DFT results

| Crystal | Symmetry | System | Theory | Result |
|---|---|---|---|---|
| NiCo$_3$ | R-3m, rhombohedral | +3% (0001) biaxial strain, out-of-plane dimension fixed | OFR2 | density of states within about 0.2 eV of the Fermi level 1.106 states/eV per atom; mean Fermi velocity 2.953 10⁵ m/s; spin polarisation near the Fermi level -73.12 %; largest spin moment on one atom 1.749 μB |
| ZnSn$_3$Se$_4$ | R-3m, rhombohedral | - | mBEEF | density of states within about 0.2 eV of the Fermi level 0.063 states/eV per atom |
| ZrTi$_2$Se$_2$Te$_4$ | P3m1, trigonal | (0001) plane strained biaxially by +1.6% | DFT-HSE06 | density of states within about 0.2 eV of the Fermi level 0.210 states/eV per atom |
| 2H-NbSe2 | P63/mmc | +4.5% uniaxial strain along [1-100], other dimensions held | r2SCAN+D3(BJ) | density of states within about 0.2 eV of the Fermi level 0.973 states/eV per atom; energy relative to the unstrained cell 19.85 meV/atom; uniaxial stress, positive in tension 6.155 GPa |
| Ni$_5$PdPtFe | P4/mmm, tetragonal | - | PBEsol+SOC | density of states within about 0.2 eV of the Fermi level 1.183 states/eV per atom; largest spin moment on one atom 2.837 μB; largest orbital moment on one atom, in size 0.068 μB |
| Cu$_2$NiTaTi | P4/nmm, tetragonal | -3.6% (110) biaxial strain, out-of-plane dimension fixed | DFT (LDA) | density of states within about 0.2 eV of the Fermi level 0.515 states/eV per atom |
| Cu$_2$NiIr | C2/m, monoclinic | (100) plane strained biaxially by -1% | DFT-PBEsol | density of states within about 0.2 eV of the Fermi level 0.959 states/eV per atom; mean Fermi velocity 2.899 10⁵ m/s; energy relative to the unstrained cell 3.631 meV/atom; mean in-plane stress, positive in tension -5.155 GPa |
| In$_2$Se | C2/m, monoclinic | (100) plane strained biaxially by +2.4% | WC | density of states within about 0.2 eV of the Fermi level 0.144 states/eV per atom |